First-principles data

hexagonal Mo4GeC2Sb in P-6m2, no. 187, keeping the Nb4GeC2Sb lattice / GGA-PBEsol / density of states within about 0.2 eV of the Fermi level: 0.622 states/eV per atom
tetragonal Ta3NbCr2 in P4/mmm, no. 123 / HSE / density of states within about 0.2 eV of the Fermi level: 0.794 states/eV per atom
LaHg3Al in I4mm, +0.5% biaxial strain in the (001) plane / HSE / density of states within about 0.2 eV of the Fermi level: 0.337 states/eV per atom
rhombohedral InGa4N4Sb in R3m, no. 160 / HSE (remark: doubtful) / density of states within about 0.2 eV of the Fermi level: 0.082 states/eV per atom
Ni2AlGa in P4/mmm, on the lattice of Pd2AlGa / GGA-PBEsol / density of states within about 0.2 eV of the Fermi level: 0.514 states/eV per atom / mean Fermi velocity: 6.009 10⁵ m/s / largest spin moment on one atom: 0.000 μB
rhombohedral PbSi3Ge4 in R3m, no. 160 / optB88-vdW / density of states within about 0.2 eV of the Fermi level: 0.136 states/eV per atom
MgTiCu4 in Cmmm / r2SCAN+SOC / density of states within about 0.2 eV of the Fermi level: 0.408 states/eV per atom
orthorhombic WNb2C3 in Amm2, no. 38 / HSE / density of states within about 0.2 eV of the Fermi level: 0.415 states/eV per atom
tetragonal BaMoN2 in P4/nmm, no. 129, keeping the BaSnN2 lattice / vdW-DF-cx / density of states within about 0.2 eV of the Fermi level: 0.998 states/eV per atom
orthorhombic Ta2VSi2Ge in Cmmm, no. 65 / optPBE-vdW / density of states within about 0.2 eV of the Fermi level: 0.562 states/eV per atom
cubic ScZrRuFe in F-43m, no. 216, -2.25% biaxial strain parallel to (001), zero out-of-plane strain / MN12-L / density of states within about 0.2 eV of the Fermi level: 0.396 states/eV per atom / mean Fermi velocity: 6.758 10⁵ m/s
MgFeO2 in I41/amd / OFR2 / density of states within about 0.2 eV of the Fermi level: 0.370 states/eV per atom / spin polarisation near the Fermi level: -96.11 % / largest spin moment on one atom: 3.579 μB